Calculations on Pb2Ge3 (R3m) with DFT-PBEsol yield a formation energy from the elements of 0.3 eV atom⁻¹.